First-principles data

Formula  Symmetry  Case  Method  Remark  Result
wolframite indium tantalate  P2/c  Nb replacing Ta, 1/4 substitution  DD-r2SCANH  -  computed widest gap near the Fermi level 6.040 eV; computed gap between filled and empty levels 6.040 eV
2H delafossite CuO2Y  -  Cd replacing Cu, 1/8 substitution  r2SCAN meta-GGA  -  substitution energy 1.37 eV
NiSb2  Pa-3  (001) surface, 6.2 Å film  BEEF-vdW  -  density of states within about 0.2 eV of the Fermi level 0.336 states/eV per atom
BaHInSn  P3m1  Ge replacing In, 1/9 substitution  r2SCAN+rVV10  -  computed gap between filled and empty levels 0.000 eV
Al2As2InSb  Pm  Ti replacing In (next to 3 As and 1 Sb), 1/4 substitution  HSE06 hybrid DFT  doubtful: it includes the strain energy of another functional's geometry  substitution energy -0.14 eV
Cu4RhZn5  P4/mmm  -  PET-MAD-S 1.6 (machine-learned potential)  -  volume 12.6 Å³ per atom
K2Li2SSe  P4mm  neutral Li vacancy, 24-atom cell  DFT-LDA  -  net spin moment of the cell 0.951 μB; largest spin moment on one atom 0.102 μB
Ca2N2Rh  I4/mmm  -  DFT (PBEsol)  -  formation energy -0.66 eV per atom
ordered NbMnRuAl0.25Ga0.75  P-43m  -  DFT (PBEsol)  -  density 9.303 g/cm³; mean distance to the nearest neighbour 2.608 Å; lattice constant a 6.036 Å; mean distance from Ga to its 8 nearest neighbours 2.616 Å; mean distance from Al to its 8 nearest neighbours 2.606 Å
As2Ga6NP3  Pm  Si replacing Ga (site 5 of 6), 1/12 substitution  HSE06 hybrid DFT  -  computed gap between filled and empty levels 0.000 eV
CuS4Sn2  I41/amd  Zn replacing Cu, 1/4 substitution  DFT (PBEsol)  -  density of states within about 0.4 eV of the Fermi level 0.396 states/eV per atom
N4O2ScTa2Y  Cm  -  r2SCANh  -  computed band gap 2.01 eV